Ge (Fd-3m) with Mg on 0.781% of the Ge sites (3.4×10²⁰ cm⁻³), periodic array of neutral dopants, at the undoped r2SCAN lattice, no spin-orbit coupling, conduction band edge taken at L
functional: LAK on r2SCAN geometries
remark: not checked against measurements
shift on doping of the lowest level into which the conduction band edge splits: 0.025 eV
spectral weight of the lowest level into which the conduction band edge splits: 84 %
shift on doping of the second-lowest level into which the conduction band edge splits: 0.128 eV
spectral weight of the second-lowest level into which the conduction band edge splits: 12 %

a 5-atom Mn cluster on bare wurtzite ZnO(10-10), lowest form found, unreacted with the surface
functional: PBEsol
remark: the same calculation in r2SCAN+rVV10 missed its lab check; the flat form isn't level
binding energy per atom against free atoms (positive if bound): 2.88 eV

otherwise H-passivated (110) surface of Ge, band of the bend of GeH bonded to two Ge (the lower in wavenumber of 2 such; one mode per cell) at the reacting site after the step GeH3* → GeH* + H2(g) (at two bonded surface atoms (Ge-GeH3 and Ge-H)), 1.4 nm² supercell
functional: PBEsol
remark: not checked against measurements; the product may have lower forms
infrared intensity (per cell, field normal to the surface): 0.1 km/mol

ScAl in Pm-3m, Si migration by the vacancy mechanism, on Al's site, paired with a vacancy of Al
functional: r²SCAN
remark: not checked against measurements; the whole cell distorts, so it may depend on the cell's size; an upper bound; activation energies built on it missed their lab check
migration barrier (in all three dimensions): 2.81 eV
top of the highest hop in which the guest moves (above the lowest guest-vacancy pair): 2.31 eV

aqueous HF etching of the Si–Si bond in SiH(NH2)2-SiH3, a cluster model of Si-rich nitride, 3 additional explicit H₂O, etchant at 1 mol L⁻¹, associative reaction path
functional: r2SCAN-D4/SMD//B3LYP-D4
remark: this method missed its lab check; in ωB97M-V/SMD it lies below a neighboring minimum, so is no barrier from that side
Gibbs energy of the second transition state relative to the separated reactants (2 H transfers, 25 °C): -6.6 kJ/mol

the reaction Rh(CH2CHCHCH2)(Cp)* + O* → Rh(CH2CHCHCH)(Cp)* + OH* on Rh(111) precovered with 10.2 O per nm², 1.57 nm² cell
functional: harmonic transition-state theory on rev-vdW-DF2
remark: this method missed its lab check on clean surfaces' barriers; an adsorbate's ring lies on the surface, and has nearly left its metal; only an estimate, as no saddle converged; may be too fast, as any rise to the separated fragments isn't counted
log10 of the forward rate constant in s⁻¹ (200 °C, per site at unit coverages): -0.7
log10 of the forward rate constant in s⁻¹ (300 °C, per site at unit coverages): 2.1
log10 of the forward rate constant in s⁻¹ (400 °C, per site at unit coverages): 4.0

fluorinated α-Al2O3(0001), with 10.2 F per nm², ligand transfer F* + SiCl3(CH3) → Cl* + SiFCl2(CH3), which hands Cl to a top Al atom (originally bonded to 2 O and 2 F), 1.37 nm² cell
functional: r2SCAN+rVV10
remark: not checked against measurements; the starting site has a lower form
energy of the most strongly bound state found (relative to the separated reactants): -1.08 eV
reaction energy (from the most strongly bound state found to the separated products): 0.76 eV

m-zirconia, vacancy-Ti pair (V_O–Ti_Zr), charge 0, spin 1, on the O site with 3 Zr at a mean 2.09 Å, about C1 symmetry, nucleus: Zr with 6 O at 2.04 to 2.16 Å, 4.14 Å from the atom with the most spin
functional: PBEsol on HSE06 geometries
remark: hardly checked against measurements for such a metal; the isotropic part is numerically unsure by about 3 MHz; the isotropic part lacks core polarization
isotropic ⁹¹Zr hyperfine coupling a: -21.0 MHz

CH adsorbed on Si-terminated Mo3Si(110) precovered with 11.1 C per nm², 1.35 nm² cell
functional: rev-vdW-DF2
remark: the surface itself rearranges; the layer rearranges into a lower form than its reference; an adsorbed state may be short-lived; may include a further rebuilding of the surface
shortest bond from adsorbate C to surface Si: 1.80 Å
shortest bond from adsorbate C to surface Mo: 2.17 Å
C-H bond length within the adsorbate: 1.09 Å

antiparallel CdCl2/ZrSe2 heterobilayer with AbC AcB stacking (CdCl2 on top), stacking order: bottom → top, anions: uppercase, in-plane lattices: strained to match
functional: LDA
remark: not checked against measurements
valence band maximum relative to the vacuum above: -5.606 eV
conduction band minimum relative to the vacuum above: -5.310 eV

amorphous In-Ga-Zn oxide (In:Ga:Zn = 3:2:1), In atom (bonded to 6 O; 2.71 Å from the defect) at interstitial H (charge -1; as a hydroxyl; nearest metals Ga at 2.4 Å, In at 2.7 Å, Ga at 2.8 Å, Ga at 3.0 Å and Ga at 3.0 Å)
functional: r²SCAN
remark: such values missed their lab check, which had only other elements; a learned potential made the glass; metals trap two of the electrons, and in HSE06 such forms are almost never as stable as charge +1
quadrupole coupling C_Q of ¹¹⁵In: -234 MHz
field-gradient asymmetry η: 0.85

amorphous GeO2 network, reaction Ge-O + HBr → Ge-Br + H-O of one molecule with one Ge-O bond, representative scissile bond of 1.76 Å, attacked Ge center 4-fold coordinated by O, departing O 2-fold by Ge with a bond angle of 116°
functional: rev-vdW-DF2 on r2SCAN+rVV10 geometries
remark: not checked against measurements; a learned potential made the glass
energy of the molecule beside the bond before it reacts (relative to the free gas and the empty glass): 0.08 eV

baddeleyite-type hafnium oxide, Sc-Nb pair (Sc_Hf–Nb_Hf), charge +1, spin 1/2, about C1 symmetry, nucleus: Hf with 7 O at 2.05 to 2.23 Å, 2.23 Å from the atom with the most spin
functional: DD-PBE0 on HSE06 geometries
net spin on the atom (in its Voronoi cell): -0.012 electrons

anatase TiO2 in I41/amd, Co on Ti's site, net spin 4 μB at charge -1 and 3 μB at charge -2
functional: DD-r2SCAN
remark: such values missed their lab check
vertical emission energy if radiative (electron capture at charge -1): 0.61 eV
vertical photoionization energy (electron release from charge -2): 2.32 eV

gaseous Cr(C6H6)(CO)2, name: (benzene)dicarbonylchromium
functional: B2GP-PLYP-D3(BJ)//ωB97X-D3(BJ)
remark: not checked against measurements; a ground state's spin is unsure; spin-contaminated
vertical ionization energy: 6.50 eV
adiabatic ionization energy: 6.17 eV
vertical electron affinity: 0.49 eV
adiabatic electron affinity: 1.00 eV

amorphous In-Zn oxide (In:Zn = 1:1), O atom (bonded to 1 In and 3 Zn; 2.46 Å from the defect) at an O vacancy holding two H (charge 0; as two H on metals; the missing O was bonded to 3 In and 1 Zn; nearest metals Zn at 1.9 Å, In at 2.1 Å, In at 2.2 Å, In at 2.8 Å and In at 3.0 Å)
functional: r²SCAN
remark: such values missed their lab check; a learned potential made the glass
quadrupole coupling C_Q of ¹⁷O: 2.21 MHz
field-gradient asymmetry η: 0.85